First-principles data

CH4 on unpassivated ZrN(100) (molecular adsorption, coverage 0.73 nm⁻²) was studied in r2SCAN+rVV10 (remark: the program warned about an electronic state), where its shortest C-Zr bond length between adsorbate and surface equals 3.03 Å and its largest-magnitude change in C-H bond length on adsorption (signed) equals 0.009 Å.